Calculated properties

Within r2SCAN, orthorhombic vanadium(II) iodide (VI2) (space group Pbcn, #60) is found to have a maximum on-site magnetic moment of 2.68 μB, a saturation magnetisation μ_0M_s of 0.37 T and an energy change from FM to the most stable non-FM ordering of 6 meV per magnetic atom.
Within r2SCAN+U+rVV10, hexagonal InNiCl3 (space group P63/mmc, #194) is found to have a net spin moment of 0.00 μB/atom.
CsBaSF (space group P4/nmm) was studied in r2SCAN, where its ΔEf equals -2.60 eV atom⁻¹.
monoclinic Fe2CoNaKO5 (space group P21, #4) was studied in r2SCAN, where its D_calc equals 3.76 g cm⁻³, its energy above the convex hull of competing phases equals 70 meV atom⁻¹ and its cohesive energy equals 4.63 eV atom⁻¹.